Simulation summary

compound  symmetry  case  method  remark  result
monoclinic YAl3N4  Cm  substitutional arsenic on the nitrogen site, ordered alloy structure, 2a position with 4 bonds to Al averaging 2.02 Å in the host, growth conditions minimizing the defect formation energy, μ − μ(element) = -0.75 eV for As and -1.03 eV for N  r2SCAN with HSE06 band edges  a lower state may be missing; the host itself is unstable; the chemical potentials are unsure; not checked against measurements  defect formation energy ΔHD,q (q = +2, EF = EV) -0.68 eV; defect formation energy ΔHD,q (q = +1, EF = EV) 0.11 eV; defect formation energy ΔHD,q (q = 0, EF = EV) 1.04 eV; defect formation energy ΔHD,q (q = -1, EF = EV) 5.25 eV; defect formation enthalpy with the Fermi energy at midgap 1.04 eV
monoclinic HfO2  -  molybdenum at an interstitial site, each chemical potential set to the energy per atom of the pure element  hybrid DFT (HSE06)  a lower state may be missing; an unsure finite-size correction; a hybrid suits this metal reservoir poorly; not checked against measurements  defect formation energy ΔHD,q (q = +6, EF = EV) -7.80 eV